Mg2ZnO3 (P-3m1), neutral O vacancy (next to 6 Mg), 24-atom cell, from the pure elements | GGA-PBE | defect formation enthalpy ΔHf: 6.5 eV
ordered ScIn0.5Al0.5O3 (No. 146), neutral vacant Al site, 40-atom cell, chemical potentials of the pure elements | GGA-PBEsol | defect formation enthalpy ΔHf: 12.5 eV
Ti2AlN (No. 194), neutral vacant N site, 32-atom cell, chemical potentials of the pure elements | MACE-MPA-0 (machine-learned potential) | defect formation enthalpy ΔHf: 4.4 eV
La5Sb3 (No. 193), neutral La self-interstitial, La-rich limit, 32-atom supercell | PET-OMat-S (machine-learned potential) | defect formation enthalpy ΔHf: 1.2 eV
Mg2Zn3S5 (Cm), neutral Zn vacancy (site 2 of 3), 30-atom cell, from the pure elements | SevenNet-0 (machine-learned potential) | defect formation enthalpy ΔHf: 3.8 eV
CoPdTe4 (No. 10), neutral vacant Co site, 24-atom cell, chemical potentials of the pure elements | MACE-MPA-0 (machine-learned potential) | defect formation enthalpy ΔHf: 1.0 eV
CdI2-type hafnium disulfide, neutral H interstitial defect, S-rich limit, 27-atom supercell | PBE+rVV10L (remark: doubtful: it includes the strain energy of another functional's geometry) | defect formation enthalpy ΔHf: 0.8 eV
Hf2ZrSnO8 (No. 42), neutral vacant O site (3-fold site), 24-atom cell, chemical potentials of the pure elements | MACE-MPA-0 (machine-learned potential) (remark: doubtful: a label or description may not fit the structure that was computed) | defect formation enthalpy ΔHf: 3.4 eV
MgCdHgTe3 (No. 44), neutral vacant Hg site, 30-atom cell, chemical potentials of the pure elements | r²SCAN | defect formation enthalpy ΔHf: 2.3 eV
TaMoS3Se (No. 156), neutral Mo on the Ta site, 24-atom cell, chemical potentials of the pure elements | PBE+D3(BJ) | defect formation enthalpy ΔHf: 0.5 eV
strontium nitride chloride (Sr2NCl) (No. 166), neutral vacant Sr site, in-plane strain: +1% biaxial, plane: (0001), cell size: 28 atoms, μi = μi(pure element) | SevenNet-0+D3(BJ) (machine-learned potential) | defect formation enthalpy ΔHf: 3.3 eV
SiGe (Amm2), neutral Si-on-Ge antisite (next to 1 Ge and 3 Si), under -1.2% of biaxial strain in the (100) plane ({110} on the underlying cubic axes), 32-atom cell, Ge-rich | RPBE (remark: doubtful: it includes the strain energy of another functional's geometry) | defect formation enthalpy ΔHf: -0.2 eV
t-selenium, neutral single vacancy, 27-atom cell, chemical potentials of the pure elements | LDA (remark: doubtful: it includes the strain energy of another functional's geometry) | defect formation enthalpy ΔHf: 1.5 eV
CoNi2TeO6 (No. 146), neutral Te on the Ni site (site 1 of 2), 40-atom cell, chemical potentials of the pure elements | GGA-PBE | defect formation enthalpy ΔHf: 2.4 eV
ordered Zr0.5Ti0.5Si2 (No. 38), neutral vacant Si site (site 4 of 4), 30-atom cell, chemical potentials of the pure elements | PW91 (remark: doubtful: it includes the strain energy of another functional's geometry) | defect formation enthalpy ΔHf: 1.3 eV
ordered InSb0.75As0.25 (No. 215), neutral vacant Sb site, 32-atom cell, chemical potentials of the pure elements | SevenNet-l3i5 (machine-learned potential) | defect formation enthalpy ΔHf: 1.7 eV